Computed values

## ScTlS2O8 in P-3m1
DFT-PBEsol results
E_form: -2.0 eV atom⁻¹

## MnRh7 in Fm-3m
BEEF-vdW results
remark: doubtful: it includes the strain energy of another functional's geometry
E_form: 0.0 eV atom⁻¹

## intermetallic Au4CuBi4 in I-42m
MACE-MPA-0 (machine-learned potential) results
E_form: 0.0 eV atom⁻¹

## In3Ga2P5 in P4/mmm
DFT-PBEsol results
E_form: 0.1 eV atom⁻¹

## LaFeSi3 (lanthanum iron silicide) in I4mm
SCAN results
remark: doubtful: it includes the strain energy of another functional's geometry
E_form: -0.5 eV atom⁻¹

## BeCdGe2As4 in I-4
DFT (r2SCAN) results
E_form: -0.2 eV atom⁻¹

## Cs3MoO3Br3 in R3
hybrid DFT (HSE06) results
E_form: -1.8 eV atom⁻¹

## InGa2BSb4 in R3m
optB88-vdW results
E_form: 0.2 eV atom⁻¹

## BaSrLa2N2O2 in R3m, ordered R3m structure with 30% unlike-atom pairs
DFT (r2SCAN) results
E_form: -2.2 eV atom⁻¹

## Ga5AlP4Sb2 in P3m1
DFT-PBEsol results
E_form: -0.2 eV atom⁻¹

## intermetallic PtIn7 in Fm-3m
vdW-DF-cx results
remark: doubtful: it includes the strain energy of another functional's geometry
E_form: 0.1 eV atom⁻¹

## SnZrSe2Te2 in C2/m
optB88-vdW results
E_form: -0.7 eV atom⁻¹

## Pb3TaTi2O9 (lead tantalum titanium oxide) in P-3m1
hybrid DFT (HSE06) results
remark: doubtful: it includes the strain energy of another functional's geometry
E_form: -2.3 eV atom⁻¹

## CsRb2MnO4 (cesium rubidium manganese oxide) in I-42m
DFT (r2SCAN) results
E_form: -1.8 eV atom⁻¹

## intermetallic Ti2TaIr in Ama2
DFT (r2SCAN) results
E_form: -0.6 eV atom⁻¹

## La2S2Te in Immm
rev-vdW-DF2 results
E_form: -2.0 eV atom⁻¹

## Ca4Au4Si3Ge in R3
MACE-MPA-0 (machine-learned potential) results
E_form: -0.6 eV atom⁻¹

## MgCdZnHgTe4 in Pmm2
PBEsol+D3(BJ) results
E_form: -0.3 eV atom⁻¹

## intermetallic Nb2TaMo6 in C2/m
SevenNet-l3i5 (machine-learned potential) results
E_form: -0.1 eV atom⁻¹

## CO2 in Pa-3
DFT (r2SCAN) results
remark: doubtful: it includes the strain energy of another functional's geometry
E_form: -1.4 eV atom⁻¹

## RbCaRhF6 (rubidium calcium rhodium fluoride) in F-43m
RPA@r2SCAN results
E_form: -2.6 eV atom⁻¹

## intermetallic Zr4MoGa in P4/mcc
hybrid DFT (HSE06) results
E_form: -0.2 eV atom⁻¹

## La3Cu2O7 (lanthanum copper oxide) in I4/mmm
hybrid DFT (HSE06) results
remark: doubtful: it includes the strain energy of another functional's geometry
E_form: -2.3 eV atom⁻¹

## Ta4AuC2As in P-6m2
PET-MAD-S 1.6 (machine-learned potential) results
E_form: -0.6 eV atom⁻¹

## In3Al2P4Sb in R3m
r2SCAN+D3(BJ) results
remark: doubtful: it includes the strain energy of another functional's geometry
E_form: -0.4 eV atom⁻¹

## intermetallic Ti5Co in Cmmm
DFT-PBEsol results
E_form: -0.1 eV atom⁻¹

## Au6In2Ge (gold indium germanide) in C2/m
SG4 results
remark: doubtful: it includes the strain energy of another functional's geometry
E_form: -0.1 eV atom⁻¹

## θ-TaN in P-6m2
DFT (r2SCAN) results
E_form: -1.4 eV atom⁻¹
measured: TaN (phase not stated): formation enthalpy = -58.2 kcal/mol, or -1.26 eV/atom (298 K)

## Mg7S2Te5 in R3m
DFT-PBEsol results
E_form: -0.9 eV atom⁻¹

## ScV2B6 (scandium vanadium boride) in P63/mmc
LAK results
remark: doubtful: it includes the strain energy of another functional's geometry
E_form: -0.8 eV atom⁻¹

## intermetallic SrLaCu2Sn12 in I4/mmm
DFT-PBEsol results
E_form: -0.1 eV atom⁻¹

## V2MoO8 (vanadium molybdenum oxide) in C2/m
DFT (r2SCAN) results
E_form: -2.3 eV atom⁻¹